First-principles data

Compound, Symmetry, System, Theory, Remark, Result
monoclinic Cu2ZnSi2, #12, under biaxial strain of +2% in the (001) plane, HSE06, doubtful, strain-induced change in total energy 6.331 meV/atom
tetragonal Fe5CoPd2Ni2, #123, under biaxial strain of -1% in the (001) plane, PET-OMat-S (machine-learned potential), -, strain-induced change in total energy -0.026 meV/atom; average of the two in-plane principal stresses (tension taken as positive) -0.832 GPa
orthorhombic Fe2AlB2, #65, +1.8% shear deformation between [100] and [001], SevenNet-l3i5 (machine-learned potential), -, strain-induced change in total energy 1.424 meV/atom; tangential stress 2.755 GPa
monoclinic Ti8C2N3, #12, "biaxially strained by +1.5% in the (001) plane, cell otherwise fixed", PET-OMat-S (machine-learned potential), -, strain-induced change in total energy 7.034 meV/atom; average of the two in-plane principal stresses (tension taken as positive) 5.999 GPa
stannite Cu2CdSnS4, I-42m, -1% uniaxial strain along [110], GGA-PBEsol, -, strain-induced change in total energy 0.536 meV/atom; axial stress under uniaxial loading (tensile positive) -0.757 GPa
InGaAl3Sb5, R3m, +3% biaxial strain in the (0001) plane, r²SCAN, -, strain-induced change in total energy 18.65 meV/atom; average of the two in-plane principal stresses (tension taken as positive) 3.112 GPa
tetragonal AgCu2BiF8, #82, "uniaxial strain ∥ [110]: -3.6%, transverse dimensions constant", r²SCAN, -, strain-induced change in total energy 10.78 meV/atom; axial stress under uniaxial loading (tensile positive) -6.529 GPa
high quartz (SiO2), -, -1.2% [0001] uniaxial strain, MACE-MPA-0 (machine-learned potential), -, strain-induced change in total energy 0.649 meV/atom; axial stress under uniaxial loading (tensile positive) -1.210 GPa